Computed values

According to rev-vdW-DF2, cubic TaOsSb [F-43m, #216] has a formation energy per atom of -0.18 eV atom⁻¹. According to r2SCAN+D4, monoclinic diarsenic triselenide [C2/m, #12] has a formation energy per atom of -0.12 eV atom⁻¹. Measurements on As2Se3 (phase not stated) find a formation enthalpy of -102.6 kJ/mol. According to r2SCAN, hexagonal Mg5Ag [P-62m, #189] (spin-paired calculation) has a formation energy per atom of -0.05 eV atom⁻¹. According to r2SCAN+D4, orthorhombic ScH2(BH4) [Ibam, #72] has a formation energy per atom of -0.36 eV atom⁻¹. According to r2SCAN+rVV10, AgAu3I4 [C2/m] has a formation energy per atom of -0.08 eV atom⁻¹. At the r2SCAN+U level, tetragonal Sr2MnIrO6 [I4/m, #87] shows a formation energy per atom of -2.22 eV atom⁻¹. At the r2SCAN level, tetragonal NaCu2AuO4 [P4_2/mmc, #131] shows a formation energy per atom of -0.81 eV atom⁻¹. At the r2SCAN+D4 level, monoclinic LiAgTe2F10 [C2, #5] shows a formation energy per atom of -2.25 eV atom⁻¹. According to r2SCAN+rVV10, AgBe3S4 [R3m] has a formation energy per atom of -0.85 eV atom⁻¹. According to PBE, cubic Er2CuGa6 [Fm-3m, #225] has a formation energy per atom of -0.42 eV atom⁻¹. According to HSE06, LuBiF6 [P312] has a formation energy per atom of -3.18 eV atom⁻¹. According to PBE, tetragonal Na5Mn6Sb4P2 [I4/mmm, #139] has a formation energy per atom of -0.24 eV atom⁻¹.